Calculated properties

[rev-vdW-DF2] α-cristobalite SiO2(101) with 4.9 single silanols per nm², band of the symmetric Mo-Cl stretch of Cl bonded to Mo (one mode per cell) at the reacting site before the step O-MoCl4* + NH3 → O-MoCl3(NH2)* + HCl (earlier: MoCl5 binds at O-H and loses Cl as HCl), 1.6 nm² cell (remark: not checked against measurements): absolute IR intensity A per cell (E-field perpendicular to the surface) = 18 km/mol